| Compound | Case | Functional | Remark | ΔG‡ at 25 °C (maximum rise in G from the reactants or any prior minimum) [kJ/mol] | per-bond log10 TST rate (rate in s⁻¹) for 1 M etchant at T = 25 °C |
|---|---|---|---|---|---|
| the aqueous cleavage of the Ge-Ge bond of GeH(GeH3)2-GeH3 (a cluster model of germanium) by F⁻ | 3 further explicit waters, etchant at 1 mol/L, direct path with no adduct | PBE0-D3(BJ)/SMD//B3LYP-D4 | this method missed its lab check; ωB97M-V's barriers for Ge and SiGe are far above those from measured etch rates | 165.8 | -16.3 |